Simulation summary

Crystal & Space group & System & Theory & Remark & Result \\
\hline
C54 TiSi2 (001) surface & Fddd, no. 70 & thickness t = 8.5 Å & r2SCAN & - & electronic density of states near the Fermi level (within about 0.2 eV) 0.677 states/eV per atom \\
TaNbN2 & C2 & - & LDA & - & calculated energy band gap 0.4 eV \\
Pb2SiGeO8 & Pm & - & MACE-MPA-0 (machine-learned potential) & - & E_form -1.5 eV/atom \\
B2NP (11-20) surface & P3m1, no. 156 & thickness t = 8.7 Å & PBE & - & mean NN distance 1.633 Å; z_max − z_min of the slab's atomic positions 8.063 Å; minimum distance between any two atoms 1.450 Å \\
Hf3ZrO8 & Pmm2 & N substituting for O (site 2 of 6), 12.5% N & AM05 & doubtful: the moment doesn't fit the electron count, so bands are partly filled on this k-mesh & total spin magnetic moment of the cell 0.624 Bohr magnetons; largest local magnetic moment (spin contribution) 0.316 Bohr magnetons \\
VCrBr6 & - & sheet & MS2 & - & magnetic moment per atom 0.6 μB/atom \\
Cs8Mg4SbAs3I4 & P1, no. 1 & - & PET-OMAD-S (machine-learned potential) & - & K0 12 GPa \\
CdSbS2Br & C2/m & neutral Sb vacancy, 30-atom cell, from the pure elements & r2SCAN+D4 & - & defect formation energy 3.7 eV \\
costibite CoSbS (100) surface & Pmn2_1, no. 31 & thickness t = 9.1 Å & PBEsol & - & surface energy 1.3 J m-2 \\
edgarbaileyite (Hg6Si2O7) & - & substitutional Pb on the Hg site (PbHg) (site 2 of 2), 1 in every 12 substituted & PBEsol & - & ΔE_sub -0.1 eV \\
NiSi & - & (001)-oriented film, around 11 Å in thickness & PBEsol & - & work function 4.8 eV \\
KTl2Li3I3Br3 & Cm, no. 8 & - & PBE & - & hole eff. mass (directional harmonic avg.) 0.856 m_0 \\
LiC (010) surface & Immm, no. 71 & thickness t = 12.1 Å & PBE+D3(BJ) & doubtful: it includes the strain energy of another functional's geometry & surface energy 1.1 J m-2 \\
Ga3As2Sb & Imm2, no. 44 & - & PET-OMat-S+D3(BJ) (machine-learned potential) & - & average volume per atom 25 Å^3/atom \\
Cd2SSe & R3m, no. 160 & - & HSE06@PBE & - & calculated smallest valence-to-conduction band gap at the same k-point 1.530 eV \\
W3Ni & Pm-3m & (111) surface, 8.9 Å film & PBE & - & work function 5.0 eV \\